Calculated properties

arsenopyrite-type FeAsSe(100), spin polarization neglected / r2SCAN / workfunction: 4.99 eV